DFT results

## NbSi3C4 (R3m, #160)
SevenNet-l3i5 (machine-learned potential) results
elastic constant C44: 55.35 GPa
Poisson's ratio (Hill average): 0.297
longitudinal speed of sound in a polycrystal: 8.637 km/s
transverse speed of sound in a polycrystal: 4.639 km/s
elastic Debye temperature: 684.5 K